DFT results

At the HSE level, monoclinic bismuth hafnium titanium oxide (Bi2Hf5Ti17O48) (P2) shows an atomic volume of 10.9 Å3/atom.

At the HSE level, triclinic barium titanium oxide (BaTi6O13) (P-1) shows a computed bandgap of 4.31 eV.

According to the study of adsorption in HSE06+D4 (starting from r²SCAN+rVV10's structures), a (001) slab of tetragonal zirconium rhodium tin antimonide (ZrRh2SnSb2) (P-4m2) has an adsorption energy of hydrogen from HSE06 with the D4 dispersion correction of -0.35 eV.

At the r²SCAN level, cubic nickel zinc germanide (Ni2ZnGe3) (Pn-3m) shows an elastic shear modulus of 43 GPa and an E-modulus of 115 GPa.